Calculated properties

r2SCAN gives Ge substituting for Si in Ga2SiTe (I-42d) (1 in 8) a substitution energy of -0.17 eV. BEEF-vdW predicts that zirconium-site tantalum (TaZr) (next to 4 S and 2 Se) in monoclinic ZrSSe (Pm) (1 in 8) has a substitution energy of 2.10 eV. PBEsol gives arsenic-site silicon (SiAs) (site 4 of 7) in orthorhombic Ga4Al3As7 (Imm2) (1 in 14) a substitution energy of 1.39 eV. PBEsol gives vanadium-site tungsten (W_V) (site 1 of 4) in monoclinic CaV4O10 (Pm) (1 in 8) a substitution energy of 1.11 eV. HSE06 predicts that Bi substituting for Te in Ge4S2SeTe (Cc) (1 in 4) (remark: doubtful: it includes the strain energy of another functional's geometry) has a substitution energy of 1.32 eV. PBEsol gives copper-site iron (FeCu) in chalcopyrite CuGaTe2 (1 in 8) a substitution energy of 1.14 eV. r2SCAN gives Pd substituting for Nb in Nb3Se4 (P63/m) (1 in 12) (remark: doubtful: it includes the strain energy of another functional's geometry) a substitution energy of 1.80 eV. MACE-MPA-0 (machine-learned potential) gives magnesium-site lithium (LiMg) in hexagonal Mg2Cu3Ge (P63/mmc) (1 in 12) a substitution energy of -0.05 eV. r²SCAN+D3(BJ) gives Lu substituting for Ta (site 2 of 2) in 4Hb-TaSe2 (P63/mmc) (1 in 12) a substitution energy of -0.97 eV. r2SCAN gives Lu substituting for Y in YHfCo4 (F-43m) (1 in 4) a substitution energy of -0.48 eV. PET-OMat-S (machine-learned potential) predicts that sulfur-site antimony (SbS) (3-fold site) in monoclinic LaCuS2 (P21/c) (1 in 16) has a substitution energy of 2.24 eV. r²SCAN+SOC gives ruthenium-site palladium (PdRu) (site 1 of 2) in tetragonal Hf5Ru3 (P4/mmm) (1 in 12) (remark: doubtful: it includes the strain energy of another functional's geometry) a substitution energy of 0.15 eV. PBEsol predicts that germanium-site bismuth (BiGe) in cubic ordered Mg2Si0.25Ge0.75 (Pm-3m) (1 in 6) has a substitution energy of 0.53 eV. vdW-DF2 gives germanium-site iridium (IrGe) in MgAgAs-type TiPtGe (1 in 8) a substitution energy of 2.09 eV. r2SCAN gives Ge substituting for In (site 3 of 4) in In7P6As (Imm2) (1 in 14) (remark: doubtful) a substitution energy of 1.48 eV. BEEF-vdW predicts that sulfur-site antimony (SbS) (site 3 of 8) in trigonal NbSn3S8 (P3m1) (1 in 24) (remark: doubtful: the cells may differ in a second way, such as a distortion that only some of them made, so their differences needn't come from the stated change) has a substitution energy of 2.09 eV. r²SCAN+D3(BJ)-ATM gives gallium-site zinc (ZnGa) in tetragonal Ga2S3 (I41md) (1 in 16) a substitution energy of 1.41 eV. r2SCAN gives silicon-site gold (AuSi) in A15 Mo3Si (1 in 8) a substitution energy of 1.90 eV. rVV10 predicts that lead-site iridium (IrPb) in massicot (PbO) (1 in 16) has a substitution energy of 3.47 eV. optB88-vdW gives Al substituting for Zn in Rb2ZnGeSe4 (I-42m) (1 in 4) (remark: doubtful: it includes the strain energy of another functional's geometry) a substitution energy of -0.27 eV. r²SCAN+D3(BJ)-ATM+SOC predicts that As substituting for Bi in BiInS3 (Pnma) (1 in 8) (remark: doubtful: it includes the strain energy of another functional's geometry) has a substitution energy of 0.57 eV. MACE-MPA-0 (machine-learned potential) predicts that N substituting for O in Zr3Al2O (P4132) (1 in 4) has a substitution energy of 1.93 eV. PBEsol gives gallium-site aluminum (AlGa) in cubic Co3GaC (Pm-3m) (1 in 7) a substitution energy of -0.58 eV. r2SCAN predicts that antimony-site bismuth (BiSb) (site 2 of 4) in monoclinic ordered AlAs0.375Sb0.625 (Pm) (1 in 20) has a substitution energy of 0.60 eV.